compound & symmetry & theory & ρ [g/cm3] & E$_{hull}$ (compound itself excluded from the hull) [meV/atom] & E$_{coh}$ per atom [eV per atom] & D(E$_F$) [per eV per atom] \\
\hline
monoclinic Zr$_4$C$_3$ & C2/c & r2SCAN & 6.33 & -7 & 7.45 & 0.27 \\